Calculated properties

According to MACE-MPA-0 (machine-learned potential), Hf₂ZrSnO₈ (space group P1) has a Voigt–Reuss–Hill shear modulus of 83.42 GPa, a polycrystalline Young's modulus (Hill) of 218.3 GPa, a highest zone-center phonon frequency of the computed cell of 717.7 cm-1, a Poisson's ratio (Hill) of 0.309, a polycrystalline longitudinal sound velocity of 6.140 km/s and an aggregate shear-wave velocity VS of 3.230 km/s.

At the DFT-PBEsol level, HgZnSe₂ (space group P3m1) (remark: doubtful) shows a Voigt–Reuss–Hill shear modulus of 18.22 GPa, a polycrystalline Young's modulus (Hill) of 49.28 GPa, a second-order elastic constant C11 of 75.99 GPa, a second-order elastic constant C12 of 45.06 GPa, a second-order elastic constant C13 of 38.95 GPa and a second-order elastic constant C33 of 106.5 GPa.

According to DFT-PBE, BaSrZrTiO₆ (space group Pmmm) has a Voigt–Reuss–Hill shear modulus of 93.41 GPa, a polycrystalline Young's modulus (Hill) of 234.0 GPa, a Poisson's ratio (Hill) of 0.253, a polycrystalline longitudinal sound velocity of 7.119 km/s, an aggregate shear-wave velocity VS of 4.095 km/s and an elastic Debye temperature θD of 565.6 K.

At the DFT-PBEsol level, In2Ga3As3N2 (space group C2) (remark: doubtful) shows a Voigt–Reuss–Hill shear modulus of 44.94 GPa, a polycrystalline Young's modulus (Hill) of 115.6 GPa, a Poisson's ratio (Hill) of 0.286, a theoretical Vickers hardness (Hv, empirical model) of 6.786 GPa, a polycrystalline longitudinal sound velocity of 5.000 km/s and an aggregate shear-wave velocity VS of 2.738 km/s.